Simulation summary

rVV10 predicts that SnHf2Se6 in #164 (remark: without LO-TO splitting) has a top optical phonon of 244 cm-1.

HSE12s predicts that TiAs in #187 (remark: without LO-TO splitting) has a top optical phonon of 259 cm-1.

GGA-PBEsol predicts that LaHf2Zn3In6 in C2/m (remark: without LO-TO splitting) has a top optical phonon of 208 cm-1.

GFN1-xTB (tight binding) gives WC-type ZrS in P-6m2 (-2% biaxial strain in the (10-10) plane) (remark: without LO-TO splitting) a top optical phonon of 232 cm-1.

MACE-MPA-0 (machine-learned potential) predicts that AlCo2Si2 in #164 (remark: without LO-TO splitting) has a top optical phonon of 394 cm-1.

MACE-MPA-0 (machine-learned potential) gives PdSr2Se in #166 (remark: without LO-TO splitting) a top optical phonon of 143 cm-1.

MACE-MPA-0 (machine-learned potential) gives IrCoNb2Zr2Si4 in #21 (remark: without LO-TO splitting) a top optical phonon of 490 cm-1.

r²SCAN predicts that Zn3Sr2BaO6 in #5 (at 4.5 GPa) (remark: without LO-TO splitting) has a top optical phonon of 685 cm-1.

SevenNet-0 (machine-learned potential) gives Pb2CoZnO2Se2 in P3m1 (remark: not the ground state; without LO-TO splitting) a top optical phonon of 478 cm-1.

PET-OMat-S (machine-learned potential) gives SrCdSi in P63/mmc (remark: without LO-TO splitting) a top optical phonon of 265 cm-1.

r²SCAN gives ordered CdSnS0.5SeTe0.5 in #25 (remark: without LO-TO splitting) a top optical phonon of 200 cm-1.

HSE06 predicts that MnOsAl in P4/nmm (-2% uniaxial strain along [100]) (remark: without LO-TO splitting) has a top optical phonon of 403 cm-1.